DFT results

Task: estimate the HSE06 result for Ba2CdTeO6 (Fm-3m).
Answer: formation enthalpy -1.98 eV/atom